First-principles data

a-In–Ga–Zn–O with cation ratio In:Ga:Zn = 2:3:1, O atom (bonded to 2 In and 1 Ga; 2.24 Å from the defect) at an O vacancy (charge +2; the missing O was bonded to 1 In and 2 Ga; nearest metals Ga at 1.9 Å, In at 2.0 Å, Ga at 2.2 Å, In at 2.9 Å and Ga at 3.6 Å) | r2SCAN (remark: such values missed their lab check; a learned potential made the glass; includes a lasting rearrangement of the glass) | nuclear quadrupole coupling constant C_Q of ¹⁷O 6.58 MHz | quadrupole asymmetry parameter η 0.17
baddeleyite (zirconium dioxide), Ge-on-Zr substitution neighboring a La-on-Zr substitution, q = 0, S = 1/2, approximately C1 symmetry | HSE06 (remark: a lower, rearranged state exists) | total spin population on the Ge atoms 0.00 electrons | total spin population on the La atoms 0.01 electrons | total spin population on the O atoms 1.03 electrons | total spin population on the Zr atoms -0.03 electrons
[Pb(HPO₄)(H₂O)₄] in aqueous solution, roughly square pyramidal, singlet, ligand bound by 1 phosphoryl O, protonated at phosphoryl O; ligand, in any protonation state: phosphate | B3LYP-D4/C-PCM with no outer waters | Pb–phosphoryl O bond length 2.325 Å | length of the shortest Pb–OH₂ bond 2.600 Å | longest Pb–OH2 bond length 2.744 Å
4H-silicon carbide, Mg-on-Si substitution neighboring a P-on-C substitution, 4H, charge +2, S=3/2, C_k and Si_k sites, nearly C_3v-symmetric | DD-PBE0 on HSE06 geometries | total spin population on the C atoms 2.45 electrons | total spin population on the Mg atoms 0.14 electrons | total spin population on the P atoms 0.22 electrons | total spin population on the Si atoms 0.19 electrons
gaseous CBrI, name: bromoiodomethylene | G0W0@ωB97X-D3(BJ)//ωB97X-D3(BJ) (remark: not checked against measurements) | ionisation energy of occupied level 8, counted from the highest, degenerate levels grouped 22.6 eV | ionisation energy of occupied level 9, counted from the highest, degenerate levels grouped 26.1 eV
bare amorphous InGaZnO₄ substrate, N atom (in C10H30N5Ta; bonded to 2 C and Ta, and to Ga of the surface; one of 2 alike) of reacted Ta(NMe2)5 (split into C8H24N4Ta (on Ga and O) and C2H6N (on Ga)), coverage 0.86 × 10¹⁴ cm⁻² | PBEsol ΔSCF on r2SCAN+rVV10 geometries (remark: not checked against measurements; one small patch, and a learned potential made the glass; other products may be lower) | ΔBE(N 1s) referenced to N with 2 C neighbors and one Ta neighbor in gaseous Ta(NMe2)5, 5-atom average 1.25 eV
Mg diffusion within the Σ5 symmetric tilt grain boundary with (210) boundary plane and [001] tilt axis in fcc Cu | RPBE (remark: the same calculation in r2SCAN missed its lab check) | sum of migration energy along [001] and any defect formation energy 1.13 eV | sum of migration energy along [12̄0] and any defect formation energy 1.13 eV
α-aluminum oxide, Ca-on-Al substitution neighboring a Zr-on-Al substitution, charge +1, spin 1/2, about C1 symmetry, nucleus: O with 4 Al at 1.86 to 1.98 Å, 2.61 Å from the atom with the most spin | r2SCAN on HSE06 geometries | CQ(¹⁷O) 1.89 MHz | atomic spin population (Voronoi partitioning) 0.035 electrons
monoclinic HfO2 (P21/c), Lu on Hf's site next to Ti on Hf's site, charge 0, spin 1/2, about C1 symmetry | PBEsol on HSE06 geometries | total spin population on the Hf atoms -0.04 electrons | total spin population on the Lu atoms 0.00 electrons | total spin population on the O atoms 1.06 electrons | total spin population on the Ti atoms -0.03 electrons
a-In–Ga–Zn–O with cation ratio In:Ga:Zn = 2:1:2, 91 O atoms, quenched structure 6, no defects | r2SCAN with semicore states (remark: such values missed their lab check; a learned potential made the glass) | site-averaged absolute value of C_Q for ¹⁷O (all O sites) 3.36 MHz | mean absolute ¹⁷O quadrupolar coupling constant C_Q over the 39 sites coordinated by 3 metal atoms 4.51 MHz | mean absolute ¹⁷O quadrupolar coupling constant C_Q over the 52 sites coordinated by 4 metal atoms 2.49 MHz
amorphous In-Ga-Zn oxide (In:Ga:Zn = 1:2:1), O atom (bonded to 1 In, 1 Ga and 2 Zn at 1.88 to 2.32 Å) (the lower in coupling of 2 such), defect-free, quenched sample 5 | r2SCAN with semicore states (remark: such values missed their lab check; a learned potential made the glass) | nuclear quadrupole coupling constant C_Q of ¹⁷O -2.75 MHz
amorphous In-Ga-Zn oxide (In:Ga:Zn = 5:1:6), O atom (neighbours Zn at 1.94 Å (which has 3 O), Zn at 1.97 Å (4 O), Zn at 1.99 Å (3 O), Zn at 2.03 Å (4 O); 2.61 Å from the defect) at an O vacancy (charge 0; the missing O was bonded to 2 In and 2 Zn; nearest metals In at 1.7 Å, Zn at 1.7 Å, In at 2.4 Å, Zn at 2.7 Å and Zn at 3.1 Å), 1 eV broadening, energy scale calibrated to ZnO's measured peak | r2SCAN with half a core hole (remark: such values missed their lab check; a learned potential made the glass) | X-ray absorption onset E_onset at the O K edge (0.25 Mb criterion) 531.68 eV | center of mass of the O K-edge XAS spectrum between 528 and 548 eV 538.56 eV | location of the 1st of 2 maxima in the O K-edge absorption cross-section 535.3 eV | photon energy of O K-edge absorption peak 2 of 2 538.3 eV
SiH₂Cl₂* → SiHCl₂* + H* on Co/Si-terminated CoSi(100) with 3.2 Me-amd per nm², 1.56 nm² cell, Me-amd: N,N'-dimethylacetamidinate | RPBE//rev-vdW-DF2 (remark: the layer has a lower arrangement that the search missed; only an estimate, as no saddle converged; it binds differently on the clean surface; the clean surface's cell may differ in width) | ΔETS relative to the clean surface (gas-phase reference for both) 1.78 eV
amorphous phase of Hf₂Si₂O₅N₂, reaction Si-O + HBr → Si-Br + H-O of one molecule with one Si-O bond, single site chosen for a low-energy transition state: bond length 1.61 Å, Si under attack with 3 O and 1 N neighbors, departing O with 2 Si neighbors and a bond angle of 176° | r2SCAN+rVV10 (remark: a learned potential made the glass; the attacked bond doesn't fully break) | ΔE_ZPE at the TS (vs. free gas + empty glass) 0.00 eV
MgAl2O4 (Fd-3m), spinel structure, in tension along [100], other stresses relaxed | r2SCAN | energy relative to the unstrained structure at 15% tensile strain 107.1 meV/atom
gaseous TaH3(PH2)Cp | ωB97X-D3(BJ) | magnitude of the dipole moment 3.32 D
the aqueous conversion of [Fe(C6H15NO3)(H2O)5]³⁺ (octahedral, sextet, ligand bound by 1 alcohol O, protonated at alcohol O ×2 and amine N) to [Fe(C6H16NO3)(OH)(H2O)4]³⁺ (octahedral, sextet, ligand bound by 1 alcohol OH, protonated at alcohol O ×2, amine N and coordinated alcohol O), balanced by liquid water; ligand, in any protonation state: triethanolamine | ωB97M-V/SMD//B3LYP-D4 with no outer waters (remark: not checked against measurements) | ΔG⦵ at 25 °C 16.8 kJ/mol
WPt2 (Immm) | PBEsol (remark: not checked against measurements) | SF, summed over both spins 35.0 Å⁻² | mean Fermi velocity vF 6.53 ×10⁵ m/s | g(EF), electronic density of states per atom at the Fermi level 0.563 states/(eV atom)
layered hexagonal (held flat) Al0.67Sc0.33N with Mg on 4.17% of the cation sites and Ti on 4.17% of the cation sites, stress-free, one quasi-random Al28Sc16Ti2Mg2N48 cell | HSE06 on r2SCAN+rVV10 geometries (remark: not checked against measurements) | VBM relative to wurtzite, aligned at the anions 1.16 eV | E_CBM − E_CBM(wurtzite), aligned at the anions -0.40 eV
wurtzite GaN (P63mc), Mn on Ga's site next to a vacancy of Ga, charge -3, spin 2, about Cs symmetry, nucleus: Ga with 4 N at 1.87 to 1.97 Å, 3.14 Å from the atom with the most spin, mean of 2 alike | HSE06 (remark: may be spin-contaminated; the isotropic part lacks core polarization) | ⁶⁹Ga A-tensor eigenvalue of least magnitude 37.3 MHz | middle principal value of A(⁶⁹Ga) by magnitude 39.1 MHz | largest-magnitude principal value of the ⁶⁹Ga hyperfine tensor 43.3 MHz
reaction AlH3(N(CH3)3)* → AlH2(N(CH3)3)* + H* on Ir(111) precovered with 3.1 acac per nm², 1.61 nm² cell, acac: acetylacetonate | optB88-vdW//rev-vdW-DF2 (remark: the same calculation in rev-vdW-DF2 missed its lab check on clean surfaces' barriers; a bond is so stretched that an adsorbate may be little more than its pieces; the layer rearranges into a higher form than its reference, and a lower one may exist; an adsorbed state may be short-lived; it may split as it lands; the layer has a lower arrangement that the search missed; the search may have missed a lower arrangement of the layer) | energy barrier for the surface reaction from the adsorbed initial state 0.29 eV
exit-channel complex of the gas-phase TiHI₃ + AlH₃ → TiH₂I₂ + AlH₂I ligand exchange, singlet spin state | ωB97X-D3(BJ) | ΔS(298 K, 1 bar) relative to separated reactants -158.7 J/(mol K) | length of the additional Ti-Al bond between the two reactants 2.56 Å | Ti-Al MBO (additional reactant–reactant bond) 0.51 | length of the additional Ti-H bond between the two reactants 1.90 Å | Ti-H MBO (additional reactant–reactant bond) 0.35 | length of the additional H-Al bond between the two reactants 1.66 Å
tantalum mononitride (P6̄m2, hexagonal), Ga diffusion by exchange with a vacancy, at a N lattice site with a paired N vacancy, rich limits bounded by the pure elements or by spontaneously forming vacancies, no competing compounds included | r2SCAN (remark: this method missed its lab check; may not be converged with the cell's size; diffusion in real samples may be far faster) | activation energy for diffusion including vacancy formation in the tantalum-rich limit 5.91 eV | activation energy for diffusion including vacancy formation in the nitrogen-rich limit 8.56 eV
diamond (Fd-3m) with Ge_C defects at a concentration of 5.5×10²¹ cm⁻³ (site fraction 3.12%), periodic neutral impurities, r2SCAN lattice of the undoped host, spin-orbit coupling neglected | TASK on r2SCAN geometries (remark: not checked against measurements) | ΔE on doping of the lowest split VBM level -2.231 eV | SW of the lowest VBM sublevel 8 % | dopant-induced energy shift of the second-lowest-lying state split from the valence-band edge 0.358 eV | second-lowest-sublevel spectral weight of the split valence band edge Ev 86 %
dititanium nitride (P4₂/mnm, tetragonal), Brᵢ diffusion, highest-lying saddle configuration for diffusion in 3D, bromine neighboured by 6 Ti and 3 N, host nitrogen dislodged from lattice sites | r2SCAN | shortest bromine-titanium distance 2.29 Å | shortest bromine-nitrogen distance 2.70 Å | d(Br–nearest occupied ideal Ti site) 1.73 Å | d(Br–nearest vacant N site) 2.2 Å
Zn segregated to the coincidence interface between Cu(111) and N-terminated wurtzite AlN(0001̄), one solute per 0.72 nm² of interface, lattice-matched at 13:9 surface cells with a 13.9° twist, mismatch strain of -2.2% and -2.2% taken up by AlN | RPBE (remark: the same calculation in r2SCAN missed its lab check; an idealized interface, with no sites tried inside the AlN; the cell's two interfaces act on each other across the thin layer; the conductor would break within itself first; the fracture surfaces are metastable) | free-surface minus interface segregation energy per solute atom (Rice-Wang, negative = embrittling), with the solute on the Cu fracture surface 0.20 eV
zinc-blende gallium(III) arsenide (F4̄3m, cubic), Ga vacancy neighboring an interstitial H atom, total spin moment of 1 μB in the -1 charge state and 0 μB in the -2 charge state | DD-r2SCAN (remark: such barriers missed their lab check, and real ones can be far lower) | ΔEb for electron capture, q = -1 (classical, from potential energy curves along the configuration coordinate) 0.72 eV | ΔEb for e⁻ capture (Marcus), initial charge state -1 1.14 eV | Marcus hole-capture barrier, q = -2 0.27 eV
a-In–Ga–Zn–O with cation ratio In:Ga:Zn = 4:1:1, Ga atom (bonded to 5 O at 1.84 to 2.03 Å), quenched structure 6, no defects | r2SCAN with semicore states (remark: such values missed their lab check; a learned potential made the glass) | nuclear quadrupole coupling constant C_Q of ⁷¹Ga -22.7 MHz
amorphous indium-zinc oxide (5:1 In:Zn), O atom (bonded to 3 In and 1 Zn; 2.87 Å from the defect) at interstitial H (charge -1; as a hydroxyl; nearest metals Zn at 2.4 Å, In at 2.6 Å, In at 2.6 Å, In at 2.7 Å and In at 2.9 Å) | r2SCAN (remark: not checked against measurements; a learned potential made the glass; metals trap two of the electrons, and in HSE06 such forms are almost never as stable as charge +1; includes a lasting rearrangement of the glass; without the cell's charged background, about 0.2 eV higher per unit of positive charge; with the core hole its sign may differ) | initial-state ΔBE(O 1s) vs. the O mean in the defect-free film 0.14 eV | initial-state contribution to the O 1s binding energy shift, referenced to the same atom with no defect present 0.02 eV
bilayer of GaSe-type Ga2SeTe (Se-Ga-Ga-Te from the bottom) in AbbA CaaC stacking, sites labeled bottom to top, uppercase for anions and lowercase for cations | optB86b-vdW (remark: not checked against measurements) | electrostatic potential difference (vacuum above minus vacuum below) 685.0 mV | interlayer shear frequency ωS in the rigid-layer model 12.2 1/cm | layer-breathing mode (LBM) frequency for rigid layers 23.1 1/cm
bulk solid MgF₂ (P42/mnm), etch reaction MgF2(s) + 2 NH3(g) → Mg(NH2)2(g) + 2 HF(g) | r2SCAN+rVV10 | energy of the overall reaction per atom removed 7.05 eV
CoCp(CO)2 adsorbed on hydroxylated wurtzite ZnO(10-10), with 3.0 terminal OH, 3.0 bridging OH and 3.0 H2O per nm², coverage 0.75 per nm², intact | r2SCAN+rVV10 (remark: not checked against measurements) | adsorbate binding energy Eb (more negative = stronger binding) -0.63 eV